Simulation summary

crystal  space group  system  method  remark  result
Zr2Si  I4/mcm, tetragonal  0.2 at% Si above stoichiometry  RPBE + dilute-defect thermodynamics  the same calculation in r2SCAN missed its lab check on diffusion in compounds  effective Ea of diffusion by the Zr vacancy mechanism at 300 °C, basal plane, sum of formation and migration energies 4.31 eV
corundum-type Ga2O3  -  substitutional S impurity at the O site (S(O))  r²SCAN with HSE06 band edges  an unsure finite-size correction; the host's gap may be too narrow  (5+/6+) defect level above the top of the valence band 1.10 eV; (5+/6+) defect level below the bottom of the conduction band 3.54 eV
gas-phase reaction Sc(NMe2)3 + NH3 → Sc(NH2)(NMe2)2 + HNMe2  -  -  transition-state theory on ωB97M-V//PBE0-D3(BJ)  not checked against measurements; the saddle lies below the separated products; the reactants first form a complex; the barrier from the reactants' complex may be much higher  log10 k_eff (s⁻¹) per molecule at 100 Pa co-reactant pressure and 400 °C 6.7
amorphous oxide with a metal composition of In:Ga:Zn = 2:2:1  -  O atom (bonded to 3 In; 3.36 Å from the defect) at interstitial H (charge +1; as a hydroxyl; nearest metals In at 2.5 Å, In at 2.7 Å, In at 2.7 Å, In at 2.7 Å and Zn at 2.7 Å)  r²SCAN  not checked against measurements; a learned potential made the glass; includes a lasting rearrangement of the glass; without the cell's charged background, about 0.2 eV higher per unit of positive charge; with the core hole its sign may differ  initial-state oxygen 1s core-electron binding energy minus its mean value in the film without defects -0.52 eV; initial-state O 1s core-level shift (CLS) from the same atom's binding energy in the pristine structure 0.12 eV
clean Si(001)-2×1  -  reaction BH3(g) → BH2* + H* (dissociative adsorption) at neighbouring atoms of two dimers in one row (bare Si and bare Si), 2.36 nm² cell  HSE06-D3(BJ)//r²SCAN+rVV10  not checked against measurements; the path was followed in a higher electronic state  ΔE_rxn from the separated reactants to the product -1.96 eV
the reaction Rh(acac)(CO)2* + O* → Rh(acac)(CO)* + CO2* on Rh(111)  -  acac: acetylacetonate  harmonic transition-state theory on r²SCAN+rVV10//rev-vdW-DF2  the same calculation in rev-vdW-DF2 missed its lab check on barriers; the saddle is only one stage's, and another may be higher; DFT didn't follow the whole path; the slab's lower magnetic state isn't used  log10 of the forward rate constant in s⁻¹ at 200 °C, per site at unit coverages -0.7; log10 of the forward rate constant in s⁻¹ at 300 °C, per site at unit coverages 1.7; log10 of the forward rate constant in s⁻¹ at 400 °C, per site at unit coverages 3.4; base-10 logarithm of the per-site reverse rate constant in s⁻¹ at 300 °C and unit coverages 8.5
the gas-phase reaction TiI4 → TiI3 + I  -  -  CCSD(T)//PBE0-D3(BJ)  -  bond dissociation enthalpy (BDE) at 298 K 249.1 kJ mol⁻¹
substitutional O impurity at a lattice site 4.7 Å beneath the (111) surface of Al  -  structural relaxation displaces oxygen from the site  r²SCAN+rVV10 on rescaled rev-vdW-DF2 geometries  the same calculation in rev-vdW-DF2 missed its lab check on pure metals  E_sub (O from H2O(g) − H2(g), Al to Al(s)) -0.51 eV
reaction HMe-amd* → Me-amd* + H* on Al/Rh-terminated RhAl(110)  -  HMe-amd: N,N'-dimethylacetamidine, Me-amd: N,N'-dimethylacetamidinate  harmonic transition-state theory on RPBE//rev-vdW-DF2  -  base-10 logarithm of the per-site reverse rate constant in s⁻¹ at 300 °C and unit coverages 3.3; log10 of the reactive sticking probability at 300 °C -9.6
gas-phase ion-pair formation e⁻ + TaF5(PMe3) → TaF4(PMe3)⁺ + F⁻ + e⁻  -  -  ωB97M-V//ωB97X-D3(BJ)  not checked against measurements  thermodynamic threshold (T = 0 K) 8.96 eV
Y2CoGa8  P4/mmm  r2SCAN structure  GGA-PBEsol  -  specific Sharvin conductance, (001) plane 0.322 ×10¹⁵ S/m²; specific Sharvin conductance, (100) plane 0.589 ×10¹⁵ S/m²; specific Sharvin conductance, (110) plane 0.622 ×10¹⁵ S/m²; specific Sharvin conductance, (101) plane 0.570 ×10¹⁵ S/m²; specific Sharvin conductance, (111) plane 0.605 ×10¹⁵ S/m²
Al_5 on TiN(111) whose next N layer is fully replaced by O  -  minimum-energy surface-parallel geometry  r²SCAN+rVV10  an idealized termination; the flat form isn't level  shortest Al-Al distance in the cluster 2.54 Å; nearest-neighbour distance to surface O 1.82 Å; Hirshfeld-partitioned net spin moment on the supported cluster 0.0 μ_B; binding energy of the cluster to the surface, relative to the free cluster in the same frozen geometry (positive if bound) 10.35 eV
adsorbed H2 on bare Ti(0001)  -  0.84 intact molecules per nm²  r²SCAN+rVV10  the slab's magnetism is unchecked; the slab's magnetism is probably much exaggerated; at best metastable, as a reacted form is lower in r2SCAN+rVV10  work function change upon adsorption 0.03 eV; absolute net spin population of the adsorbate from Hirshfeld analysis 0.07 μ_B
amorphous oxide of In and Ga in the atomic ratio 3:1  -  In atom (bonded to 6 O at 2.09 to 2.30 Å), no defects, quench #3  HSE06 on r²SCAN geometries  such values missed their lab check, which had only other elements; a learned potential made the glass  C_Q(¹¹⁵In) 171 MHz
α-quartz SiO2  -  substitutional Mg impurity at the Si site (Mg(Si)), charge -2, atom: Si with 4 O at 1.55 to 1.65 Å, 3.1 Å from the defect  HSE06 ΔSCF on r²SCAN geometries  such values missed their lab check; the frozen core may make Si's shifts 10 to 20% too large  ΔBE(Si 2p) vs. defect-free bulk -2.64 eV
H adsorbed on clean Mo(110), coverage 4.8 nm⁻²  -  removal of one surface atom as Mo(g), surface unit cell of 0.84 nm²  rev-vdW-DF2//r²SCAN+rVV10  not checked against measurements; an upper bound  E_rem, lowest value among the sites found, any ligands sourced from the surface 8.10 eV
S vacancy near the interface of amorphous HfO2 on one-layer MoS2  -  1.5 Å from interface 2 on the monolayer MoS2 side, 3-fold Mo-coordinated site  HSE06+D3(BJ)  one site in one model; a broken-symmetry spin state; this method missed its lab check  vertical level above valence band of monolayer MoS2 (charge 0 to -1) 1.69 eV; reorganization energy in the final charge state, q = 0 → -1 0.24 eV; vertical level above valence band of monolayer MoS2 (charge -1 to 0) 1.23 eV; reorganization energy in the final charge state, q = -1 → 0 0.22 eV; configuration coordinate displacement ΔQ for the 0/-1 transition 6.0 amu^½ Å
gaseous AuCl3  -  name: gold trichloride  PBE0-D3(BJ)//ωB97X-D3(BJ)  not checked against measurements; an electronic state is unsure  vertical ionisation energy (VIE) 10.69 eV
amorphous In-Ga-Zn oxide (In:Ga:Zn = 5:1:6)  -  O atom (bonded to 1 In, 1 Ga and 1 Zn; 3.86 Å from the defect) at an O vacancy (charge +2; the missing O was bonded to 2 In and 1 Ga; nearest metals In at 2.2 Å, Ga at 2.5 Å, Zn at 3.2 Å, Zn at 3.3 Å and In at 3.3 Å)  HSE06 on r²SCAN geometries  such values missed their lab check; a learned potential made the glass; includes a lasting rearrangement of the glass  ¹⁷O quadrupole coupling constant (C_Q) -5.02 MHz
rutile-phase TiO2 containing 2 Ga in place of Ti and 1 vacant O site per 8 formula units  -  most stable configuration considered, (001) epilayer with +2% biaxial strain, P1 symmetry, undistorted rutile axes ordered so that a ≤ b  GGA-PBEsol  not checked against measurements; the cell is polar, so this may be a frozen ferroelectric's response; undoped rutile TiO2 comes out much too soft; includes local shifts around the defects  ionic polarization P_ion (nominal charges) 12.1 μC/cm2
electron-impact dissociative attachment of CClBr3 gas forming CBr3 and Cl⁻  -  -  r²SCAN-D4//ωB97X-D3(BJ)  not checked against measurements  thermodynamic threshold (T = 0 K) -0.85 eV
an isolated pair of neutral Kr and Pb atoms  -  lowest electronic state found, the interaction energy over the bare nuclei's repulsion  scalar-relativistic r²SCAN  not checked against measurements; lacks spin-orbit coupling, which matters here  interatomic screening function at 1.8 Å separation 0.000566; interatomic screening function at 2 Å separation 0.000306; interatomic screening function at 2.2 Å separation 0.000158; interatomic screening function at 2.4 Å separation 7.61e-05; interatomic screening function at 2.6 Å separation 3.17e-05; interatomic screening function at 2.8 Å separation 8.86e-06
OSG network (SiCOH) of composition Si22C22O33H66 with as many CH3 groups as silicon atoms  -  reaction Si-CH3 + H2 → Si-H + CH4 of one molecule with one Si-CH3 bond, a single typical 1.84 Å bond between the attacked Si (bound to 3 O, 1 C) and the leaving C (bound to 3 H, 1 Si, angles to the bond 111°, 111°, 111°)  r²SCAN+rVV10  not checked against measurements; the glass is a bond-switching model  reactant complex energy with respect to the isolated molecule and the empty glass -0.10 eV
the gas-phase dissociative electron attachment e⁻ + ZrF2(NMe2) → ZrF2 + NMe2⁻  -  -  r²SCAN-D4//ωB97X-D3(BJ)  not checked against measurements; a ground state's spin is unsure  thermodynamic threshold (T = 0 K) 3.58 eV
gaseous CH3CHO  -  10 Pa in 100 Pa of N2  unimolecular rate theory on CCSD(T)//PBE0-D3(BJ)  the same calculation in ωB97M-V missed its lab check on main-group rates; faster routes may be missing  lg(k_upper / s⁻¹) at 100 °C, one-step unimolecular decomposition, sum over channels -32.0; lg(k_upper / s⁻¹) at 200 °C, one-step unimolecular decomposition, sum over channels -22.0; lg(k_upper / s⁻¹) at 300 °C, one-step unimolecular decomposition, sum over channels -15.6; lg(k_upper / s⁻¹) at 400 °C, one-step unimolecular decomposition, sum over channels -11.1; temperature at which the upper bound on the total single-step unimolecular decomposition rate constant reaches 0.01 s⁻¹ 795 °C
gas-phase reaction Al(iPr-amd)Cl2 → AlHCl2 + CH3CH(CH3)NC(CH3)NC(CH3)CH3  -  iPr-amd: N,N'-diisopropylacetamidinate  transition-state theory on ωB97M-V//PBE0-D3(BJ) with Lindemann falloff  this method missed its lab check on main-group rates; the saddle lies below the separated products; a bond opens before this saddle, over an unknown barrier  upper-limit log10 k (k in s⁻¹) at 300 °C with 100 Pa of N2 as bath gas -8.1
Ge-terminated Si(001)-(2×1), clean apart from the reaction site, with Ge as the top atomic layer  -  reaction SiCl2* → SiCl* + Cl* (decomposition of an adsorbed fragment; the group's Cl moves to a surface Ge atom that is two bonds from its site) bridging the two atoms of one dimer (Ge and Ge), surface cell area 2.36 nm²  transition-state theory on rev-vdW-DF2//r²SCAN+rVV10  r2SCAN+rVV10 missed its lab check on barriers  log10 of the rate constant in s⁻¹ at 400 °C 7.3; log10 of the rate constant in s⁻¹ at 600 °C 8.5; log10 of the rate constant in s⁻¹ at 800 °C 9.2; log10 of the rate constant in s⁻¹ at 1000 °C 9.8
an isolated pair of neutral K and Xe atoms  -  lowest electronic state found, classical scattering by the repulsive part of the potential, Xe striking K at rest, by laboratory energy  scalar-relativistic r²SCAN  not checked against measurements  elastic stopping cross section at 436 eV 824 eV Å²; elastic stopping cross section at 1307 eV 1400 eV Å²; elastic stopping cross section at 4358 eV 2260 eV Å²; elastic stopping cross section at 13074 eV 3320 eV Å²
amorphous oxide with a metal composition of In:Ga:Zn = 1:3:2  -  Ga atom (bonded to 4 O; 3.66 Å from the defect) at an O vacancy holding one H (charge -1; as H on metal; the missing O was bonded to 1 Ga and 3 Zn; nearest metals Ga at 1.6 Å, Zn at 1.6 Å, Ga at 2.0 Å, Ga at 3.2 Å and Ga at 3.3 Å)  LAK on r²SCAN geometries  such values missed their lab check; a learned potential made the glass; it may ionize in a larger cell; metals trap two of the electrons, and in HSE06 such forms are almost never as stable as charge +1  C_Q(⁷¹Ga) 14.0 MHz
gas-phase dissociative ionization e⁻ + GaMe2(SiH3) → GaMe2 + SiH3⁺ + 2 e⁻  -  -  CCSD(T)//ωB97X-D3(BJ)  not checked against measurements  thermodynamic threshold (T = 0 K) 11.07 eV
zinc blende Ga0.75Sc0.25N with O on 6.25% of the anion sites and compensating vacancies on 2.08% of the cation sites  -  stress-free, one quasi-random Ga35Sc12N45O3 cell  HSE06 on r²SCAN+rVV10 geometries  this method missed its lab check  computed E_gap (counting any defect levels) 2.76 eV
aqueous Si(NH2)2-NH in the ring Si(NH2)2NH(SiH2NH)3  -  dash indicates the target bond, before onset of attack  B3LYP-D4/C-PCM  -  Si(central)–N(leaving) bond length 1.729 Å